formula, space group, functional, remark, formation energy from the elements [eV atom⁻¹]
ordered Mo₀.₅W₀.₅S₂, #187, r²SCAN, doubtful: it includes the strain energy of another functional's geometry, -0.93
AsMnPW, #156, r2SCAN+rVV10, not the ground state; doubtful: it includes the strain energy of another functional's geometry, -0.27
BiSbSe4, Cmcm, PBEsol, -, 0.01
Pt₃W₄, #107, vdW-DF-cx, doubtful: it includes the strain energy of another functional's geometry, -0.09
ZrTa3Si4, Pm, PBEsol, -, -0.60
CaO₉Pb₂Ta₃, #123, PW91, doubtful: it includes the strain energy of another functional's geometry, -2.39
TiNi3GeSi3, Pm, MACE-MPA-0 (machine-learned potential), -, -0.37
GeSb₃ScSnTe₈, #6, PBE, -, -0.16